Computed values

amorphous InGaZnO4, In atom (neighbours O at 2.12, 2.19, 2.20, 2.21 and 2.26 Å; H at 2.06 Å; nearest metal In at 3.22 Å; 2.06 Å from the defect) at interstitial H (charge -1; as H on metal; nearest metals In at 2.1 Å, In at 2.1 Å, Zn at 2.7 Å, Ga at 2.7 Å and In at 2.7 Å) by HSE06 ΔSCF on r2SCAN geometries (remark: not checked against measurements; a learned potential made the glass; usually not the lowest form at this charge; without the cell's charged background, about 0.2 eV higher per unit of positive charge) -> core-level In 3d binding-energy shift (relative to its element's mean in the defect-free film) 0.11 eV